Ca(HSO4)2 [P-1] was studied in r2SCAN+rVV10, where its net spin moment equals 0.0 μB/atom.
Within DFT (r2SCAN), triclinic Nb2Mo7RuB10 [P1] is found to have a net spin moment of 0.0 μB/atom.
Within hybrid DFT (HSE06), monoclinic In2AlP3 [Cc] is found to have a net spin moment of 0.0 μB/atom.
Ge6SiTe7 [R-3] was studied in r2SCAN+rVV10, where its net spin moment equals 0.0 μB/atom.